According to r2SCAN+rVV10, lone Zr adatom on a suspended 1H-MoS2 sheet, one layer thick, with a 21.8° tilt boundary of pentagons and heptagons with Mo-Mo bonds (TS for passing through the sheet) has an energy penalty for distorting the sheet of 4.19 eV.